DFT results

| crystal | space group | functional | remark | heat of formation [eV atom⁻¹] | observed |
|---|---|---|---|---|---|
| PbS2 | Pnnm, No. 58 | DFT (PBEsol) | - | -0.28 | - |
| Hf2Ru | P-3m1, No. 164 | DFT (r2SCAN) | - | -0.34 | - |
| IrRhAl4 | C2/m, No. 12 | r2SCAN+SOC | - | -0.82 | - |
| Mg2Pb2Se3Te | Cm, No. 8 | WC | doubtful: it includes the strain energy of another functional's geometry | -0.77 | - |
| Sr2CuAl | R3m, No. 160 | DFT (r2SCAN) | - | -0.15 | - |
| Y2CoNiIn4 | Amm2, No. 38 | DFT (r2SCAN) | - | -0.43 | - |
| Hg3Cu | I4/mmm, No. 139 | hybrid DFT (HSE06) | - | 0.16 | - |
| Mg2LaTaO6 | R-3, No. 148 | r2SCAN+rVV10 | - | -3.18 | - |
| Sr4Mg2Sb3As | Cm | PET-OMat-S (machine-learned potential) | - | -0.95 | - |
| BaCO3 | Imm2, No. 44 | DFT (LDA) | - | -2.55 | BaCO3 (witherite, Pnma): formation enthalpy = -1216.3 kJ/mol (298 K) |
| MoNi3 | Pm-3n | rSCAN | - | -0.01 | - |
| HgAsP | P3m1, No. 156 | DFT (PBEsol) | - | 0.09 | - |
| ZrRh2 | P63/mmc, No. 194 | DFT (LDA) | - | -0.74 | - |
| Cs3RbPd2TeSe3 | P1, No. 1 | DFT (LDA) | doubtful: it includes the strain energy of another functional's geometry | -0.88 | - |
| InGa5Sb5As | P3m1 | optB86b-vdW | doubtful: it includes the strain energy of another functional's geometry | -0.11 | - |
| NaLi2AcP2 | P-3m1, No. 164 | r2SCAN+D3(BJ) | - | -1.11 | - |